Calculated properties

According to r2SCAN, interstitial Cu at the Σ5 (310)[001] symmetric tilt grain boundary in rock-salt TiN (most stable site, solute coverage of 1 atom per 0.57 nm²) has a d_min(Cu-N) at the Cu solute of 1.84 Å, a d_min(Cu-Ti) at the Cu solute of 2.33 Å, a Bader partial charge of the Cu impurity atom of 0.13 e and a Voronoi atomic volume of segregated Cu of 10.3 Å³.